DFT results

r2SCAN predicts that B$_{\mathrm{C}}$ in HfNb$_3$CN$_2$ in C2 (site fraction 1/5) has a D(E) averaged from about 0.4 eV below to about 0.4 eV above E$_F$ of 0.375 states/eV per atom. HSE12 predicts that the (11$\bar{2}$0) surface plane of Ti$_4$AlSiC$_2$ in P$\bar{6}$m2 (slab thickness = 6.1 Å) has a computed energy gap of 0.00 eV. r2SCAN gives the (1 0 0) surface plane of bismuth oxysulfide in Pnnm (slab thickness = 3.8 Å) an ionization energy of 5.15 eV. r2SCAN gives the (1 1 0) surface plane of Zr$_8$N$_3$O$_2$ in C2/m (slab thickness = 11.0 Å) a work function φ of 3.02 eV.